Calculations on GaMo6Ti in Amm2 with r²SCAN (remark: doubtful: the average over energy may be far from the value at the Fermi level itself, and can even change the other way) yield an average DOS within approximately ±0.2 eV of the Fermi level of 0.790 states/eV per atom.
Calculations on Au4Cr in I4/m with GGA-PBEsol (remark: not the ground state) yield a net magnetization of 0.73 μB/atom.
Calculations on In2N4ScY in P4/mmm with r²SCAN (remark: doubtful) yield a hole effective mass (harmonic mean over directions) of 0.606 mₑ.
Calculations on CrNb4 in I4/m with LDA yield an average DOS within approximately ±0.2 eV of the Fermi level of 1.227 states/eV per atom.
With optB86b-vdW, we obtain for CaMg3P2N6 in P1 an average electron effective mass of 0.43 mₑ.
With SevenNet-l3i5+D3(BJ) (machine-learned potential), we obtain for Cu2LaO4Y in P-3m1 a G_VRH of 23.99 GPa, a Hill-averaged Young's modulus of 67.07 GPa, an elastic constant C11 of 145.4 GPa, an elastic constant C12 of 65.40 GPa, an elastic constant C13 of 90.09 GPa and an elastic constant C33 of 257.2 GPa.
Calculations on Al2As3B3Sb2 in Imm2 (under 8 GPa pressure) with r²SCAN (remark: doubtful: the k-mesh, or the interpolation on it, may be too coarse) yield a unit-cell parameter a of 3.510 Å, a cell parameter along the b axis of 3.674 Å, a c-axis length of 27.33 Å, a mass density of 5.225 g/cm3, a mean NN distance of 2.172 Å and a d_max from Al to its first coordination shell of 2.549 Å.
With SevenNet-l3i5 (machine-learned potential), we obtain for Be3HgS2Te2 in P3m1 (remark: doubtful: it relaxed to a cell whose proportions differ from the given one's by over 8%) a V/N of 25.5 Å3/atom.
Calculations on CuO7P2Zn in P1 with SevenNet-l3i5 (machine-learned potential) yield an incompressibility of 78 GPa.
With EAM (force field), we obtain for Ta5Mo2 in I4/mmm (remark: without LO-TO splitting) an ω_max(Γ) of 205 cm-1.
With GGA-PBEsol, we obtain for AlMn in Pm-3m (+2% (111) biaxial strain) a V/N of 12.7 Å3/atom.
Calculations on Ti3GaB4 in Pmmm with LDA yield an average DOS within approximately ±0.2 eV of the Fermi level of 0.347 states/eV per atom.